Computed values

Crystal, Space group, Case, Theory, Remark, Result
Ga2B3N5, Cm, "neutral nitrogen-site vacancy (site 5 of 5), 30-atom cell, from the pure elements", optB86b-vdW, doubtful: it includes the strain energy of another functional's geometry, formation energy E_f 4.7 eV
Ba2CuF6, Cmce, -, PBEsol+DMFT, -, largest screened d-shell local moment in the paramagnetic phase 0.951 Bohr magnetons; largest instantaneous d-electron local moment 0.979 Bohr magnetons
Sr6ZrO8, Fm-3m, "phosphorus atom occupying an oxygen lattice site (6-fold site), 6.25% P", MVS, -, total spin magnetic moment of the cell 0.990 Bohr magnetons; maximum local spin moment 0.325 Bohr magnetons
Ag2Cu, P4/mmm, "neutral copper-site vacancy, 24-atom cell, Ag-rich", HSE06, doubtful: it includes the strain energy of another functional's geometry, formation energy E_f 0.7 eV
As2Te3, -, "neutral arsenic-on-tellurium antisite (6-fold site) in a sheet, 35-atom cell", r2SCAN, -, electron work function 5.0 eV
MoCoNi2Si5, I-4m2, "Re substituting for Mo, 1 in 5", r2SCAN, -, DOS near E_F (about ±0.4 eV) 0.414 states/eV per atom
GeSi3, Pm, "arsenic atom occupying a germanium lattice site (next to 4 Si), 1 in 8", r2SCAN+SOC, -, energy of substitution 0.4 eV
Pb4Sn3Se2Te5, Cm, "neutral Sn vacancy (site 3 of 3), 42-atom cell, from the pure elements", r2SCAN, doubtful: it includes the strain energy of another functional's geometry, formation energy E_f 0.7 eV
(010) GeO2 surface, Pna21, 7.2 Å film, r2SCAN, -, surface formation energy 1.6 J m-2
Y2AgSn, P4/mmm, "neutral tin-site vacancy, 32-atom cell", PBEsol, -, DOS near E_F (about ±0.4 eV) 0.876 states/eV per atom
TiWCo4Ni2, Pmm2, -, r2SCAN, doubtful, average volume per atom 11 Å^3/atom
(110) WPd2Ag surface, P4/mmm, 5.9 Å film, r2SCAN+D3(BJ)-ATM, -, surface formation energy 2.2 J m-2